1. Li₂Ga₅ [P4/mbm]: DFT-r2SCAN D_calc 5.263 g/cm³, average nearest-neighbor distance 2.694 Å, a 9.017 Å, c lattice constant 2.813 Å, average of the 10 shortest interatomic distances from the Ga site 2.777 Å
2. ZrPtSe₄ [C2/m]: PBE+D3(BJ) D_calc 7.372 g/cm³, average nearest-neighbor distance 2.583 Å, a 13.19 Å, unit cell dimension b 3.723 Å, c lattice constant 6.061 Å, conventional-cell β 114.2 degrees
3. MoMnB₈ [P2/m]: DFT-PBEsol D_calc 5.064 g/cm³, average nearest-neighbor distance 1.819 Å, a 4.777 Å, unit cell dimension b 2.937 Å, c lattice constant 5.548 Å, conventional-cell β 90.11 degrees
4. Tl₂LaLuS₄ [C2/m]: DFT-PBE D_calc 6.379 g/cm³, average nearest-neighbor distance 2.836 Å, a 15.26 Å, unit cell dimension b 4.106 Å, c lattice constant 7.169 Å, conventional-cell β 99.41 degrees
5. YGaAl₂N₄ [Pm]: DFT-PBEsol D_calc 4.508 g/cm³, average nearest-neighbor distance 1.931 Å, a 5.253 Å, unit cell dimension b 3.280 Å, c lattice constant 5.743 Å, conventional-cell β 90.74 degrees
6. HfZr₂Nb₂N₅ [R3m]: DFT-r2SCAN D_calc 8.982 g/cm³, average nearest-neighbor distance 2.237 Å, a 3.179 Å, c lattice constant 39.09 Å, average of the 6 shortest interatomic distances from the Zr site 2.285 Å
7. MgAg6Cl8 [Fm-3m], +0.8% biaxial strain in the (110) plane: DFT-PBEsol D_calc 4.939 g/cm³, average nearest-neighbor distance 2.620 Å, shortest Cl nearest-neighbour distance 2.519 Å, maximum first-shell bond length around chlorine 2.765 Å, strain along the (110) plane normal -1.170 %
8. SnPbSeTe [Pmn21]: rev-vdW-DF2 D_calc 7.143 g/cm³, average nearest-neighbor distance 2.922 Å, a 4.429 Å, unit cell dimension b 12.12 Å, c lattice constant 4.612 Å, average of the 3 shortest interatomic distances from the Pb site 3.101 Å
9. Cd₅ZnTe₆ [C2/m]: DFT-r2SCAN D_calc 6.752 g/cm³, average nearest-neighbor distance 2.831 Å, a 22.32 Å, unit cell dimension b 4.282 Å, c lattice constant 7.620 Å, conventional-cell β 109.8 degrees
10. B₂AlSb₃ [I4̄m2]: DFT-PBEsol D_calc 5.355 g/cm³, average nearest-neighbor distance 2.364 Å, a 3.885 Å, c lattice constant 17.01 Å, average of the 4 shortest interatomic distances from the B site 2.318 Å
11. Ta₂WSi₆ [C222]: DFT-PBEsol D_calc 9.423 g/cm³, average nearest-neighbor distance 2.546 Å, a 4.699 Å, unit cell dimension b 8.215 Å, c lattice constant 6.521 Å, average of the 10 shortest interatomic distances from the W site 2.661 Å
12. 1T-hafnium diselenide [P3̄m1]: PBE+D3(BJ) D_calc 7.692 g/cm³, average nearest-neighbor distance 2.666 Å, a 3.713 Å, c lattice constant 6.083 Å, average of the 6 shortest interatomic distances from the Hf site 2.666 Å; vs observed: density 7.46 g/cm³, a = 3.744 Å (CdI2 type)
13. ScInS₃ [P3m1]: r²SCAN+D3(BJ) D_calc 3.505 g/cm³, average nearest-neighbor distance 2.460 Å, a 3.909 Å, c lattice constant 9.164 Å, mean first-shell distance at the S site 2.481 Å
14. Bi₂InSbS₆ [R3m]: PBE+D3(BJ) D_calc 5.830 g/cm³, average nearest-neighbor distance 2.703 Å, a 3.928 Å, c lattice constant 54.16 Å, mean first-shell distance at the S site 2.784 Å
15. ordered In₀.₅Ga₀.₅ [C2/m]: DFT-PBEsol D_calc 6.902 g/cm³
16. Au₂BiSbTe₄ [Cc]: DFT-PBE D_calc 8.201 g/cm³, average nearest-neighbor distance 2.789 Å, a 14.67 Å, unit cell dimension b 4.690 Å, c lattice constant 14.68 Å, conventional-cell β 97.83 degrees